Calculated properties

| crystal | system | method | Fermi contact hyperfine coupling a_iso of ¹⁷O [MHz] | axial component of the ¹⁷O hyperfine tensor, (A∥ − A_iso)/2 [MHz] | ¹⁷O quadrupolar coupling constant CQ [MHz] | spin-up minus spin-down electron count in the atom's Voronoi cell [electrons] |
|---|---|---|---|---|---|---|
| α-Al2O3 | Si_Al–C_O center, charge +2, spin 1/2, about C1 symmetry, nucleus: O with 4 Al at 1.83 to 1.99 Å, 2.51 Å from the atom with the most spin | DD-PBE0 on HSE06 geometries | -19.5 | -8.90 | 2.56 | 0.051 |